| Compound | Space group | Case | Method | Remark | Energy of formation [eV] |
|---|---|---|---|---|---|
| Zr$_3$HfO$_8$ | Pmm2, no. 25 | neutral oxygen vacancy (site 2 of 6), 24-atom simulation cell, with respect to the elemental phases | DFT (PBEsol) | - | 6.10 |
| MgCd3Se2Te2 | Pm | neutral Mg vacancy, 32-atom cell, from the pure elements | DFT (r2SCAN) | doubtful: it includes the strain energy of another functional's geometry | 3.92 |